Simulation summary

According to r²SCAN, Fe4NiPd2Pt2 (C2/m) has an absolute value of eQV_zz/h at the palladium nucleus of 32.7 MHz and a highest nuclear quadrupole resonance frequency of palladium of 9.29 MHz.
At the r²SCAN level, Sc4Pd7Ga6 (Im-3m) shows an optical absorption per unit volume of a small spherical particle in water between 400 and 700 nm of 21 μm²/μm³ and an optical absorption per unit volume of a small spherical particle in water between 700 and 1350 nm of 4.4 μm²/μm³.
At the r²SCAN level, AlAg<sub>5</sub>Mg<sub>2</sub> (Pbam) shows an interband imaginary permittivity ε″ at 3 eV of 7.5 and an interband imaginary permittivity ε″ at 5 eV of 2.7.
At the r2SCAN+rVV10 shifted to the HSE06 gap level, face-centered cubic Kr shows a long-wavelength index of refraction of 1.44, an electronic part of the relative permittivity (ε<sub>el</sub>) of 2.08, a n(589 nm) of 1.45, an Abbe number of 75, a photon energy at which the direct absorption coefficient reaches 1 μm⁻¹ of 8.69 eV and a theoretical onset–gap separation (E<sub>onset</sub> − E<sub>gap</sub>) of 0.00 eV. In the lab, it shows a refractive index of 1.346 (solid, at 546.1 nm, solid at the triple point) and an electronic permittivity of 1.8 (solid).
At the r2SCAN+U shifted to the HSE06 gap level, V<sub>2</sub>La<sub>5</sub>O<sub>12</sub> (C2) shows a photon energy at which the direct absorption coefficient reaches 1 μm⁻¹ of 3.00 eV, a theoretical onset–gap separation (E<sub>onset</sub> − E<sub>gap</sub>) of 0.13 eV, a photon energy at which the direct absorption coefficient reaches 10 μm⁻¹ of 3.08 eV, a direct-transition absorption coefficient α(589 nm) of 0.00 per μm and a η<sub>max</sub> of an ideal 0.5 μm thick solar cell (direct transitions only) of 2.2 %.
At the r²SCAN level, CoMn<sub>3</sub>P<sub>2</sub> (Pmc2<sub>1</sub>) shows a d(log moment)/d(log volume) of 0.81 and a K of 164 GPa.
According to HSE06, Nb<sub>2</sub>NiLaN<sub>4</sub> (Cmcm) has a theoretical energy band gap of 0.00 eV.
According to r²SCAN, Cu<sub>4</sub>Mn (I4/m) has a modulus of rigidity (G) of 58.3 GPa, an E-modulus of 154 GPa, a Poisson's ratio σ of 0.32, a theoretical density of 8.53 g/cm³, a K of 143 GPa and an A^U of 2.1.
According to r²SCAN, Zn<sub>11</sub>Y (I4<sub>1</sub>/amd) has a number of electrons in occupied 4d states per Y atom of 3.0, an occupied Y 4d band center relative to the Fermi level of -2.41 eV, a number of electrons in occupied 3d states per Zn atom of 10 and an occupied Zn 3d band center relative to the Fermi level of -8.07 eV.
According to r²SCAN, Tm<sub>2</sub>H<sub>4</sub>S (R-3m) (remark: 4f levels left out) has an E<sub>hull</sub> of 0.0 meV per atom and a theoretical density of 7.95 g/cm³.
At the r2SCAN+rVV10 shifted to the HSE06 gap level, CsZnUTe3 (Cmcm) shows a theoretical onset–gap separation (E<sub>onset</sub> − E<sub>gap</sub>) of 0.00 eV, a photon energy at which the direct absorption coefficient reaches 10 μm⁻¹ of 2.12 eV, a direct-transition absorption coefficient α(589 nm) of 9.3 per μm and a η<sub>max</sub> of an ideal 0.5 μm thick solar cell (direct transitions only) of 32.7 %.
According to r2SCAN+rVV10, Ce1 Na1 Po2 (R3̄m) has a ΔH<sub>f</sub> of -1.30 eV atom⁻¹.